formula & symmetry & measured & theory & incompressibility [GPa] \\
\hline
magnesium monoxide & - & bulk modulus 162.2 GPa (periclase) & DFT (PBEsol) & 161 \\
wolfram & - & bulk modulus 323.2 GPa (300 K) & WC & 321 \\
RuCoPdSi6 & I4mm & - & MACE-MPA-0 (machine-learned potential) & 159 \\
InGaAl2O6 & R3 & - & DFT (PBE) & 191 \\